Calculated properties

crystal  symmetry  theory  spectral width of the indefinite-permittivity range [eV]  mean interband ε″ (800–2500 nm)
Pd$_{2}$ThLu  Amm2  r²SCAN  0.00  38
Al$_{7}$Ga$_{6}$  C2/m  r²SCAN  0.00  108
Mg5ZrAg6  Immm  r²SCAN  0.00  59
LaPtCu2Ga2  Cmmm  r²SCAN  0.00  31
AlNi$_{3}$Ge  P$\bar{1}$  r²SCAN  0.00  42
In$_{2}$Au$_{2}$Mg$_{2}$Ca  R$\bar{3}$m  r²SCAN  0.00  33
Ga$_{4}$Ir$_{2}$Sr$_{3}$  C2/m  r²SCAN  0.00  29
Ga$_{3}$Pt$_{4}$ScCa$_{2}$  P$\bar{4}$m2  r²SCAN  0.00  43
Au$_{2}$TiZrGe$_{4}$  P4mm  r²SCAN  0.00  49
Pd$_{8}$SiAs$_{2}$  C2/m  r²SCAN  0.00  32
In$_{4}$PtBa  Pmma  r²SCAN  0.00  38
AgNiCaGe  P4/nmm  r²SCAN  0.00  28
IrYSi$_{2}$  Cmcm  r²SCAN  0.00  27
Ta6CrRh  I4/mmm  r²SCAN  0.00  51
IrTe$_{2}$S$_{6}$  C2/m  r²SCAN+rVV10  0.08  7.3
ZnCuPdCa  R3m  r²SCAN  0.00  15
La2PdGa10  I4/mmm  r²SCAN  0.00  49
Au$_{4}$Ag$_{3}$La$_{2}$  Fmmm  r²SCAN  0.00  37
ZnNi$_{3}$YB  P6/mmm  r²SCAN  0.00  38
TaHfN$_{2}$  Pbcm  r²SCAN  0.58  16
Zr2NiIr  P21/m  r²SCAN  0.00  41
Zn$_{12}$Au$_{6}$Mg  R$\bar{3}$  r²SCAN  0.00  51
Au$_{2}$Cs$_{3}$I$_{7}$  I4/mmm  r²SCAN+rVV10  0.89  4.1
Ga$_{3}$AuCa$_{3}$  C2/m  r²SCAN  0.00  29